optB88-vdW//r2SCAN+rVV10 gives the reaction Hacac → acac* + H* (by O-H scission, opening one of the surface's Si-Si bonds; Hacac = acetylacetone (enol)) on Si(100)-(2×1), with one H on each dimer atom (1.18 nm² cell) (remark: r2SCAN+rVV10 missed its lab check on barriers; the saddle may be that of another motion) an activation barrier (from the adsorbed state) of 1.27 eV and a transition-state energy (relative to the separated reactants) of 0.75 eV.
B3LYP-D4/C-PCM predicts that the first transition state in the aqueous cleavage of the Si-Si bond of Si(OH)F-Si on an edge of a ten-atom cage cut from silicon and capped with H, as on a (100) face (a cluster model of silicon) by HF2⁻ (3 further explicit waters, etchant at 1 mol/L, associative path; at this point: Si-F forms) has a Si-Si distance (bond to the leaving group) of 2.349 Å, a magnitude of the imaginary frequency of 95 cm-1, a Si-F distance (forming bond) of 2.373 Å and an angle between the forming bond and the bond to the leaving group of 80 degrees.
HSE06 (relaxed in HSE06) gives H at an interstitial site in amorphous Ga-Zn oxide (Ga:Zn = 1:1 at. ratio) (remark: a learned potential made the glass; not checked against measurements; leaves out levels buried in the valence band; some of its traps are shallow in r2SCAN, and may ionise in a larger cell) a standard deviation over sites of the filled Kohn-Sham defect level (charge -1, as a hydroxyl beside two trapped electrons) of 0.37 eV.
r2SCAN+rVV10 gives the reaction C6H5FN* + H* → FC6H4NH2 at a full inhibitor layer of FC6H4NH2 (bound by FC6H4NH2 + OH* → C6H5NF* + H2O; 3.6 per nm²) on amorphous Al$_{2}$O$_{3}$ with 7.2 OH/nm² (1.11 nm² surface unit cell) (remark: one patch of a glass that a learned potential made; the slab has a lower form) a Bader charge of the reacting O atom at the transition state of -1.58 e, a Bader charge of the reacting Al atom at the transition state of 2.58 e, a Bader charge of the reacting H atom at the transition state of 0.57 e and a Bader charge of the reacting N atom at the transition state of -1.36 e.
HSE06 on r2SCAN geometries gives Te_As at the (111) CTB in InAs (F$\bar{4}$3m) (rotation-type twin, total supercell charge +1) (remark: not checked against measurements) a segregation energy (on the site nearest the fault plane, negative if bound, from the side of the polar fault on which the guest's energy is lower) of -0.010 eV.
HSE06 gives interstitial N in HfZrO4 (Pc) (polar orthorhombic phase, Hf and Zr in alternate (001) planes, charge +2, spin 1/2, about C1 symmetry, nucleus: O with 2 Zr at 2.06 to 2.18 Å and 1 Hf at 2.09 Å, 2.49 Å from the atom with the most spin) an isotropic ¹⁷O hyperfine coupling a of -6.03 MHz, an axial ¹⁷O hyperfine coupling b (A∥ = a + 2b) of -3.21 MHz, a quadrupole coupling eQVzz/h of ¹⁷O of 1.96 MHz, a field-gradient asymmetry η of 0.10, a net spin on the atom (in its Voronoi cell) of 0.017 electrons and a net s spin on the atom (in its PAW sphere) of 0.001 electrons.
transition-state theory on optB88-vdW//r2SCAN+rVV10 (no better than guessing on published processes) predicts that the initial uptake of Mo(CO)6 after the inhibitor pyrrole (100 Pa; a full layer wherever it stays) on clean Mo(110) vs. amorphous SiO$_{2}$ with 4.1 OH/nm² (gas-phase precursor at a pressure of 10 Pa) (remark: r2SCAN+rVV10 missed its lab check on sticking probabilities; first steps on ideal surfaces, not a film's selectivity; one patch of a glass that a learned potential made; the slab has a lower form; this approach missed its lab check on selectivity; uptake on Mo(110) may be too low; uptake on SiO2 is rough) has a log10 of the uptake rate on Mo(110) over that on SiO2 (150 °C) of -3.6, a log10 of the uptake rate on Mo(110) over that on SiO2 (250 °C) of -3.5 and a log10 of the uptake rate on Mo(110) over that on SiO2 (350 °C) of -3.4.
r2SCAN-D4/SMD//B3LYP-D4 with no outer waters predicts that the aqueous equilibrium [Ru(H2O)6]³⁺ + C3H2O4²⁻ ⇌ [Ru(C3H2O4)(H2O)4]⁺ + 2 H2O (ligand, in any protonation state: malonate) (remark: the same calculation in ωB97M-V/SMD missed its lab check; the method's mean absolute error on like measurements is 8.8 log units) has a log10 of the binding constant at 25 °C of 29.0.
RPBE//rev-vdW-DF2 gives scission of surface-bound COOH into surface-bound CO and OH on the Al/Sc termination of Al$_{3}$Sc(111) an activation barrier from the adsorbed reactant of 0.37 eV.
LC-ωPBE-D3(BJ)/SMD//B3LYP-D4 predicts that the aqueous cleavage of the Si-N bond of Si(OH)F2-NHSiH3 (a cluster model of silicon nitride) by HF (3 further explicit waters, etchant at 1 mol/L, associative path) (remark: this method missed its lab check; the change with temperature is unreliable; ωB97M-V's Si-N barriers are far below those from measured etch rates) has a log10 of the Eyring rate per bond in s⁻¹ (80 °C, 1 mol/L of etchant) of 5.9.
ωB97M-V/C-PCM//B3LYP-D4 predicts that the solution-phase reaction H$_{2}$O$_{2}$ + SiH(OH)(AsH$_{2}$)(SiH$_{3}$) → H$_{2}$O + Si(OH)$_{2}$(AsH$_{2}$)(SiH$_{3}$) (solvent: water) (solutes in molecular (undissociated) form, 1 M in pure water, implicit solvation only) (remark: checked against only a few measurements) has a Gibbs energy of reaction at 25 °C of -433.9 kJ/mol.
LDA gives tetragonal (P42/nmc) Hf0.5Zr0.5O2 with Ga on 6.25% of the cation sites and compensating vacancies on 1.56% of the O sites (clamped to the polar phase's (001) plane at -1% biaxial strain, in its own lowest orientation, one quasi-random Hf15Zr15Ga2O63 cell) (remark: not checked against measurements) a shortest edge of the pseudocubic cell of 4.936 Å, a middle edge of the pseudocubic cell of 5.025 Å and a longest edge of the pseudocubic cell of 5.133 Å.
DD-RSH-CAM gives Hf on Al's site in CuAu-ordered GaAlAs2 (P-4m2) (an ordered alloy) (remark: this method missed its lab check) a highest stable charge of 1 e and a lowest stable charge of 0.00 e.
B2GP-PLYP-D3(BJ)//ωB97X-D3(BJ) gives the gas-phase dissociative ionization e⁻ + InMe2(OtBu) → InMe2 + OtBu⁺ (rearranged) + 2 e⁻ (remark: not checked against measurements) a thermochemical threshold energy at 0 K of 9.36 eV.
LDA gives Hf$_{0.5}$Zr$_{0.5}$O$_{2}$:(Ca,W) in the polar Pca2₁ phase, on 6.25% and 6.25% of cation sites respectively (relaxed lattice parameters and positions (zero stress), one Hf$_{14}$Zr$_{14}$Ca$_{2}$W$_{2}$O$_{64}$ SQS, no configurational averaging) (remark: not checked against measurements) a lattice constant a of 5.197 Å, a lattice constant b of 5.003 Å and a lattice constant c of 5.024 Å.
r2SCAN molecular dynamics predicts that one impact of a neutral 4 eV Xe atom on clean Pt(111) (approach at 45° from perpendicular, extrapolated incoming path passing two first-layer Pt atoms at 0.70 and 1.57 Å, target temperature 0 K, depth increasing inward from the highest host atom) (remark: one trajectory, not a mean) has a kinetic energy of the slab (at 401.1 fs) of 0.88 eV and a kinetic energy of the slab (at 443.1 fs) of 0.59 eV.
r2SCAN gives a platinum-on-aluminum substitution in wurtzite AlN (P6$_{3}$mc) (most favourable atomic arrangement for each defect charge) (remark: not checked against measurements) a transition level above valence band (0/-1) of 2.40 eV, a pressure coefficient of the transition level's height above the valence band (0/-1) of 6 meV/GPa and a pressure coefficient of the transition level's depth below the conduction band (0/-1) of 36 meV/GPa.
r2SCAN predicts that a free-standing 0.99 nm diameter [111] nanowire of Au (Fm-3m) (31 atoms per repeat) (remark: this method missed its lab check on elements' work functions) has a work function of 4.82 eV.
HSE06-D3(BJ)//r2SCAN+rVV10 gives the etch step (*O)3SiH + HF(g) + NH3(g) → (*O)2SiHF + *OH + NH3(g) (HF breaking the Si-O back bond, with NH3 as the proton's relay) on α-cristobalite SiO2(101) with 4.9 Si-H per nm² (1.63 nm² supercell) (remark: not checked against measurements) a co-adsorption energy of both molecules before reaction (negative if bound) of -0.90 eV, a reaction energy (from the separated reactants to the separated products) of 0.15 eV, a reaction energy (from the separated reactants to the separated products, at the best site found) of -0.28 eV and a reaction energy (from the separated reactants to the adsorbed products, before desorption) of -0.46 eV.
r2SCAN + T-matrix and Boltzmann transport gives a vanadium-on-silicon substitution in 4H-SiC (orientation-averaged, quasicubic silicon position in the 4H lattice, net charge -1, 2 unpaired e⁻, defect conc. 1 x 10^20 cm^-3, free-carrier scattering not included) (remark: this method missed its lab check on dopants that give free carriers; leaves out scattering by the defect's spin or reorientation) a lattice thermal conductivity at 300 K (with only the defect's mass change) of 307 W/(m K).
DD-r2SCAN + one-dimensional multiphonon theory with HSE06 coupling predicts that Ca on Ga's site next to a vacancy of N in wurtzite GaN (P63mc) (net spin 0 μB at charge +2 and 1 μB at charge +1) (remark: such values missed their lab check badly, and real capture can be far faster) has a direct multiphonon capture cross-section at 300 K (hole capture at charge +1) of 2.4e-17 cm².
RPBE-D3//r2SCAN+rVV10 predicts that acetic acid adsorbed on a free monolayer of MoS2 (non-dissociative adsorption, θ = 0.72 nm⁻²) (remark: not checked against measurements) has an adsorption energy (negative if bound) of -0.29 eV.
r2SCAN predicts that a Ga atom (with a share of the trapped electrons; neighbours O at 1.86, 1.87 and 1.90 Å; nearest metal In at 2.66 Å; 3.66 Å from the defect) at an O vacancy holding one H (charge -1; as H on metal; the missing O was bonded to 2 In and 1 Ga; nearest metals Ga at 1.7 Å, In at 2.1 Å, Zn at 2.7 Å, In at 3.4 Å and Zn at 3.5 Å) in amorphous 4:2:3 indium-gallium-zinc oxide (remark: a learned potential made the glass; it may ionize in a larger cell; metals trap two of the electrons, and in HSE06 such forms are almost never as stable as charge +1; includes a lasting rearrangement of the glass) has a gain of s electrons in the atom's sphere (relative to the same atom without the defect) of 0.05.
ωB97X-D3(BJ) gives the product complex of the gas-phase silylation Rh(C2H4)2Cp + SiH4 → Rh(C2H4)2(SiH3) + CpH (total electron spin 0) a Rh-C distance (bond that the reaction breaks) of 2.14 Å, a Rh-C Mayer bond order (bond that the reaction breaks) of 1.25, a H-Si distance (bond that the reaction breaks) of 4.74 Å, a H-Si Mayer bond order (bond that the reaction breaks) of 0.00, a Rh-Si distance (bond that the reaction forms) of 2.23 Å and a Rh-Si Mayer bond order (bond that the reaction forms) of 1.07.